Simulation summary

Within DFT-PBEsol, Cd3ZnTe2Se2 in Pm (-2.25% biaxial strain in the (001) plane) is found to have a mean electron effective mass of 0.06 m_e.
Within r²SCAN+D3(BJ), Rb5AuSe3 in P-62m is found to have a mean electron effective mass of 0.30 m_e.
lanthanum yttrium aluminum oxide (LaYAl2O6) in R32 was studied in DFT-r2SCAN, where its mean electron effective mass equals 1.19 m_e.
potassium cadmium fluoride (KCdF3) in Pm-3m (keeping the KZnF3 lattice) was studied in r²SCAN+D4, where its mean electron effective mass equals 0.47 m_e.